Calculations on MgVF6 (space group Fm-3m) with r2SCAN meta-GGA (remark: doubtful: the run may have ended in a false, metastable or unconverged electronic or spin state) yield a formation enthalpy of -3.39 eV atom⁻¹.

Calculations on Al4B3As7 (space group Imm2) with PET-OMat-S (machine-learned potential) yield a Debye characteristic temperature from elastic data of 456.8 K.

Calculations on BaCaSc4O8 (space group F-43m) with OFR2 yield a theoretical band gap Eg of 3.51 eV.

With PBEsol+DMFT, we obtain for PtCo2PdNi4 (space group P-4m2) a largest screened d-shell local moment in the paramagnetic phase of 1.471 Bohr magnetons, a largest equal-time local magnetic moment of any d shell of 1.835 Bohr magnetons and a quasiparticle mass enhancement 1/Z of 3.055.

With r2SCAN meta-GGA, we obtain for TbAgS2 (space group R-3m) a cell volume per atom of 21.4 Å^3/atom.

With DFT (PBEsol), we obtain for BePbN2 (space group I-42d) (remark: doubtful: the gap is so narrow that the bands may be inverted) an electron effective mass m* of 0.05 m_e.

Calculations on Pb2Mg5S4Se3 (space group R3m) with DFT (PBEsol) yield a cell volume per atom of 26.8 Å^3/atom.

With optB88-vdW, we obtain for ScCo2Ga4 (space group R-3m) a DOS within ~0.2 eV of EF of 0.595 states/eV per atom.

Calculations on α-caesium perrhenate (at 6 gigapascals) with DFT (PBEsol) yield an a of 5.466 angstrom, a c-axis length of 14.09 angstrom, a volumetric mass density of 6.043 g cm⁻³, a shortest bond length from Cs to its first coordination sphere of 2.863 angstrom, a distance from cesium to the furthest atom in its first coordination sphere of 2.863 angstrom and a volumetric change of -17.07 %. When CsReO4 (orthorhombic H0_4, Pnma) at ambient pressure is measured, the density is 4.99 g/cm³.

Calculations on HfNbAg (space group I4mm) with r2SCAN meta-GGA (remark: without LO-TO splitting) yield a highest Γ-point phonon frequency of 196 cm⁻¹.

Calculations on Na2VS2F (space group C2/m) (at 4 gigapascals) with HSE06 hybrid DFT yield a cell volume per atom of 15.4 Å^3/atom.

Calculations on CrNi2Al (space group Pm-3m) with MS-PBEl (remark: not the ground state; doubtful: it includes the strain energy of another functional's geometry) yield a formation enthalpy of -0.25 eV atom⁻¹.

With rev-vdW-DF2, we obtain for PtAg2Sn4 (space group C2/m) a cell volume per atom of 23.7 Å^3/atom.

Calculations on Ni3Pd2Al (space group C2/m) with DFT (PBEsol) (remark: without LO-TO splitting) yield a highest Γ-point phonon frequency of 291 cm⁻¹.

Calculations on BaTiH4 (space group R-3m) with rMS-RPBEl yield a cell volume per atom of 12.0 Å^3/atom.

With HSE06 hybrid DFT, we obtain for AuAg (space group P2_1/m) a formation enthalpy of -0.06 eV atom⁻¹. As measured, Ag0.5Au0.5 (alloy, Fm-3m) has a formation enthalpy of -0.95 kcal/mol (solid solution).

Calculations on Nb4W2Si3Ge (space group Immm) with SOGGA yield a DOS within ~0.4 eV of EF of 0.605 states/eV per atom.

With WC, we obtain for PtBiSe (space group Pmn2_1) ([001], [100] shear strain component = +0.75%) a DOS within ~0.2 eV of EF of 0.530 states/eV per atom.

With DFT (PBEsol), we obtain for CrH3 (space group Pm-3m) a bulk elastic modulus of 161 GPa.

With WC, we obtain for orthorhombic tritantalum pentanitride ((100)-plane biaxial strain: +1%) a hole effective mass mh* harmonically averaged over directions of 0.526 m_e.

Calculations on NbPd (space group P4/nmm) with PET-MAD-S 1.6 (machine-learned potential) yield a polycrystalline shear modulus in the Voigt-Reuss-Hill approximation of 32.87 GPa, an isotropic Young's modulus in the Voigt–Reuss–Hill (VRH) scheme of 92.90 GPa, an elastic tensor component C11 of 207.2 GPa, an elastic tensor component C12 of 204.1 GPa, an elastic tensor component C13 of 135.4 GPa and an elastic tensor component C33 of 242.6 GPa.

With r2SCAN meta-GGA, we obtain for Ta4V5 (space group I4/mmm) (remark: doubtful: the cells may be in different spin or electronic states, so their differences needn't come from the stated change) a DOS within ~0.2 eV of EF of 1.535 states/eV per atom.

With rVV10, we obtain for AtIBr2 (space group Cmc2_1) an electron effective mass m* of 0.18 m_e.

Calculations on Ag2HfSe3 (space group Cmc2_1) with revM11 yield a theoretical band gap Eg of 5.82 eV.